Simulation summary

When a substitutional Pb impurity at the In site (PbIn) in orthorhombic ordered In0.5Al0.25Ga0.25As0.75Sb0.25 [Pmm2] (1-in-8 replacement) is calculated with BLYP (remark: doubtful: it includes the strain energy of another functional's geometry), the substitution energy E_sub is 1.03 eV.
When a substitutional In impurity at the W site (InW) in trigonal ordered W0.5Mo0.5STe [P3m1] (1-in-4 replacement) is calculated with PBE (remark: doubtful: it includes the strain energy of another functional's geometry), the substitution energy E_sub is 3.23 eV.
When a substitutional Al impurity at the Mg site (AlMg) in trigonal ordered Mg0.5Cd0.5S0.5Se0.5 [P3m1] (1-in-9 replacement) is calculated with SevenNet-0 (machine-learned potential), the substitution energy E_sub is 0.39 eV.
We ran PBEsol on As substituting for Sb (next to 2 Ga and 2 In) in InGaSb2 [P1] (1 in 18) and found that its substitution energy E_sub is -0.20 eV.